Calculated properties

At the DFT (r2SCAN) level, Zn3MnS4 (P-43m, no. 215) shows a band-gap shift per unit pressure of 44.2 meV/GPa, a computed band gap volume deformation potential of -3.26 eV, a computed volume deformation potential of the minimum direct band gap of -3.30 eV, a volume dependence of the magnetic moment, ∂ln m/∂ln V of 0.06 and a bulk modulus of elasticity of 73.7 GPa. According to r²SCAN+rVV10, C22H19NOSe (P1, no. 1) has a band-gap shift per unit pressure of -87.8 meV/GPa, a computed band gap volume deformation potential of 0.96 eV, a computed volume deformation potential of the minimum direct band gap of 0.54 eV and a bulk modulus of elasticity of 10.9 GPa. According to DFT (r2SCAN), orthorhombic rubidium perchlorate has a band-gap shift per unit pressure of 170 meV/GPa, a computed band gap volume deformation potential of -3.14 eV, a computed volume deformation potential of the minimum direct band gap of -3.05 eV and a bulk modulus of elasticity of 18.5 GPa. Experiment gives RbClO4 (Pnma) a bulk modulus of 17.1 GPa. According to DFT (r2SCAN), BaZrWO6 (P-31c, no. 163) has a band-gap shift per unit pressure of 6.5 meV/GPa, a computed band gap volume deformation potential of -0.51 eV, a computed volume deformation potential of the minimum direct band gap of -0.51 eV and a bulk modulus of elasticity of 78.7 GPa. According to DFT (r2SCAN), MgRu2O6 (P42/mnm, no. 136) has a band-gap shift per unit pressure of -7.8 meV/GPa, a computed band gap volume deformation potential of 1.56 eV, a computed volume deformation potential of the minimum direct band gap of 2.00 eV, a volume dependence of the magnetic moment, ∂ln m/∂ln V of 0.57 and a bulk modulus of elasticity of 201 GPa. According to r²SCAN+U+rVV10, NaBiMnCl6 (P-31c, no. 163) has a band-gap shift per unit pressure of -11.8 meV/GPa, a computed band gap volume deformation potential of 0.29 eV, a computed volume deformation potential of the minimum direct band gap of 0.29 eV, a volume dependence of the magnetic moment, ∂ln m/∂ln V of 0.01 and a bulk modulus of elasticity of 24.7 GPa. According to DFT (r2SCAN), Ca3Sn2O7 (Cmcm) has a band-gap shift per unit pressure of 61.5 meV/GPa, a computed band gap volume deformation potential of -8.99 eV, a computed volume deformation potential of the minimum direct band gap of -9.00 eV and a bulk modulus of elasticity of 146 GPa. According to DFT (r2SCAN), PrPS (Pnma, no. 62) (remark: 4f levels left out) has a band-gap shift per unit pressure of 21.6 meV/GPa, a computed band gap volume deformation potential of -1.68 eV, a computed volume deformation potential of the minimum direct band gap of 0.78 eV and a bulk modulus of elasticity of 77.7 GPa. At the r²SCAN+rVV10 level, KZnAs (P-6m2, no. 187) shows a band-gap shift per unit pressure of 94.1 meV/GPa, a computed band gap volume deformation potential of -3.17 eV, a computed volume deformation potential of the minimum direct band gap of -3.64 eV and a bulk modulus of elasticity of 33.7 GPa. At the r²SCAN+rVV10 level, C11H10F2O2 (P-1, no. 2) shows a band-gap shift per unit pressure of -98.8 meV/GPa, a computed band gap volume deformation potential of 1.04 eV, a computed volume deformation potential of the minimum direct band gap of 1.23 eV and a bulk modulus of elasticity of 10.5 GPa. According to r²SCAN+rVV10, C16H18Cs2N4O12V2 (P-1, no. 2) has a band-gap shift per unit pressure of -144 meV/GPa, a computed band gap volume deformation potential of 2.24 eV, a computed volume deformation potential of the minimum direct band gap of 2.33 eV and a bulk modulus of elasticity of 15.5 GPa. At the r²SCAN+rVV10 level, K2TlGdI6 (C2, no. 5) shows a band-gap shift per unit pressure of -70.8 meV/GPa, a computed band gap volume deformation potential of 0.62 eV, a computed volume deformation potential of the minimum direct band gap of 0.78 eV, a volume dependence of the magnetic moment, ∂ln m/∂ln V of 0.00 and a bulk modulus of elasticity of 8.7 GPa.